Calculated properties

Calculations on the (100) surface plane of tetragonal Zn2Pd3Nb [P4/mmm] (terminated by NbZn2 over 3 Pd and, on the other side, terminated by 3 Pd over NbZn2) with r2SCAN meta-GGA yield a mean surface excess energy per unit area of 2.01 J/m2 and a half the trace of the mean surface stress tensor (tensile positive) of 1.6 N/m.
With r2SCAN+rVV10, we obtain for monoclinic CuBiF6 [C2/m] an E_exfol of 29.7 meV Å⁻², an exfoliation energy per atom of 97 meV/atom and an E_exf (unrelaxed layer) of 44.5 meV Å⁻².
With r2SCAN with HSE06 band edges, we obtain for a gallium-on-strontium antisite defect in monoclinic Ga2SrO4 [P21/c] (site 4e, (x, y, z) = (0.22, 0.61, 0.23), μ limit with the lowest defect E_form) a formation energy (E_F = E_g/2) of 1.75 eV.
With r2SCAN with HSE06 band edges, we obtain for lithium on the zinc site in orthorhombic ZnMgO2 [Pmc21] (remark: further charges may be stable) a no-phonon line energy for electron trapping by the defect in charge state 0 of 2.65 eV, a Franck–Condon shift for electron capture at charge 0 of 0.88 eV, an average phonon energy for electron capture in charge state 0 of 55 meV, a lower limit on the Huang–Rhys factor for electron capture by a center of charge 0 of 16.0, a classical barrier for nonradiative electron capture in the 0 charge state of 0.90 eV and a PL band maximum ħω_max for radiative capture of a CBM electron in charge state 0 of 1.77 eV.
Calculations on N on O's site in Lu2Ge2O7 [P-1] (site 2i at 0.04 0.9 0.64) with r2SCAN with HSE06 band edges yield a triple donor level (+3/+2) above E_v of 0.59 eV, a triple donor level (+3/+2) below E_c of 4.72 eV, an acceptor level (0/−1) above E_v of 2.14 eV and an acceptor level (0/−1) below E_c of 3.16 eV.
Calculations on Er on Hf's site in HfSnO4 [Cmmm] with r2SCAN with HSE06 band edges (remark: further charges may be stable) yield a spectral width of the emission at room temperature (e⁻ capture, initial q = 0) of 0.66 eV.
Calculations on the (100) surface plane of lecontite (NH4NaSO4·2H2O) (terminated by O (out of NaO) over half a plane of H, Na (out of NaO), O, NH3SO, H2O3, 2 H, 2 H, H2O3, NH3SO, O, NaO, 2 H, NaO and O, from the bulk band edges) with HSE06 hybrid DFT yield an ionisation energy of 7.73 eV.
With r2SCAN with HSE06 band edges, we obtain for cobalt on the calcium site in rhombohedral CaSrNF [R3m] an acceptor level (0/−1) above E_v of 2.28 eV and an acceptor level (0/−1) below E_c of 0.57 eV.
With r2SCAN meta-GGA, we obtain for the titanium–vacancy complex (Ti_Hf–Vac_Hf) in o-HfO2 [Pca21] (remark: the host may rearrange around Ti_Hf–v_Hf(0); Ti_Hf–v_Hf can rearrange into a lower defect) a metastable donor level (+1/0) above E_v of -0.54 eV.
With r2SCAN+rVV10, we obtain for the (111) surface of rock-salt LaSb [Fm-3m] (ending in half a plane of Sb over La) a surface energy σ of 1.45 J/m2.
With r2SCAN meta-GGA, we obtain for the (211) surface plane of cubic Pd3LaS4 [Pm-3n] (terminated by half a plane of S over Pd) a WF of 4.85 eV.
With r2SCAN with HSE06 band edges, we obtain for interstitial oxygen in pyrite-type SnO2 (under the most favorable growth conditions for the defect) a formation energy (E_F = E_g/2) of 4.37 eV.
With HSE06 hybrid DFT, we obtain for a randomly mixed alloy of CaxSr1−xSnO3 (x = 0.125) [Pnma] a calculated band gap of 3.60 eV.
With r2SCAN+rVV10, we obtain for rhombohedral SnGe6Se8 [R-3] a cell volume per atom of 25.9 A^3/atom.
With r2SCAN+rVV10, we obtain for triclinic Hg2PbCl6 [P-1] an E_exf (unrelaxed layer) of 26.3 meV Å⁻², an interlayer distance in the bulk crystal of 9.42 Å and a shortest interlayer contact of 3.13 Å.
With HSE06 hybrid DFT, we obtain for the (010) surface plane of orthorhombic MgCa3O4 [Pmmm] (terminated by CaMgO2 over Ca2O2, from the bulk band edges) an EA of -0.01 eV.